We ran PBEsol on titanium carbide in Fm3̄m (keeping the TiN lattice) and found that its Poisson's ratio (Hill average) is 0.236, its longitudinal speed of sound in a polycrystal is 10.88 km/s, its transverse speed of sound in a polycrystal is 6.398 km/s and its elastic Debye temperature is 1004 K. Experiment gives unstrained TiC (Fm-3m) a Poisson's ratio of 0.189, a longitudinal speed of sound of 10.09 km/s (ceramic, 96% dense, pulse-echo ultrasonic), a transverse speed of sound of 6.1 km/s (ceramic, 96% dense, pulse-echo ultrasonic) and a Debye temperature of 841 K.

When Ni4Al3Sn in Im-3m is calculated with r2SCAN, the Poisson's ratio (Hill average) is 0.317, the longitudinal speed of sound in a polycrystal is 6.114 km/s, the transverse speed of sound in a polycrystal is 3.163 km/s and the elastic Debye temperature is 452.1 K.

We ran r2SCAN on Ge3C in P-4m2 (remark: doubtful: two programs disagree under PBEsol) and found that its Poisson's ratio (Hill average) is 0.208.

When silicon is calculated with PBEsol, the Poisson's ratio (Hill average) is 0.230, the Vickers hardness (empirical estimate) is 9.337 GPa, the longitudinal speed of sound in a polycrystal is 8.707 km/s, the transverse speed of sound in a polycrystal is 5.157 km/s and the elastic Debye temperature is 625.9 K. Experimentally, it has a Poisson's ratio of 0.23 (substrate, approximate), a microindentation hardness of 11.27 GPa, a longitudinal speed of sound of 8.47 km/s, a transverse speed of sound of 5.35 km/s (298 K, isotropic average from elastic moduli) and a Debye temperature of 625 K (diamond type).

We ran PBEsol on KSrIn₃P₄ in P4̄3m and found that its Poisson's ratio (Hill average) is 0.406, its longitudinal speed of sound in a polycrystal is 3.811 km/s, its transverse speed of sound in a polycrystal is 1.518 km/s and its elastic Debye temperature is 165.9 K.

We ran PBEsol on gallium phosphide and found that its Poisson's ratio (Hill average) is 0.242, its Vickers hardness (empirical estimate) is 7.956 GPa, its longitudinal speed of sound in a polycrystal is 6.104 km/s, its transverse speed of sound in a polycrystal is 3.561 km/s and its elastic Debye temperature is 432.3 K. As measured, it has a Poisson's ratio of 0.31 (single crystal), a Knoop hardness of 945 kgf/mm² (sphalerite, 25 g load), a longitudinal speed of sound of 6.32 km/s (298 K), a transverse speed of sound of 3.75 km/s and a Debye temperature of 445 K (zincblende).

When ordered ZnSe₀.₂₅S₀.₇₅ in P4̄3m is calculated with PBEsol, the Poisson's ratio (Hill average) is 0.313, the longitudinal speed of sound in a polycrystal is 5.154 km/s, the transverse speed of sound in a polycrystal is 2.689 km/s and the elastic Debye temperature is 330.3 K.

We ran PBEsol on Zr3Tl in Pm-3n and found that its Poisson's ratio (Hill average) is 0.278, its longitudinal speed of sound in a polycrystal is 4.494 km/s, its transverse speed of sound in a polycrystal is 2.491 km/s and its elastic Debye temperature is 295.9 K.